Calculated properties

compound	symmetry	system	functional	remark	result
Si₃C₂N₆	R3̄c, No. 167	-	r2SCAN	no self-trapped carrier was found	EST (hole) 0.00 eV
Bi₃NaO₃SICl	Pmma, No. 51	-	r2SCAN+rVV10	-	formation energy from the elements -1.24 eV atom⁻¹
Re₅WHf₂Y	Cmcm, No. 63	(001) surface	r2SCAN	-	surface energy 2.88 J/m2
Th₂CH₂	P3̄m1, No. 164	(0001) surface	PBEsol	-	surface energy 0.84 J/m2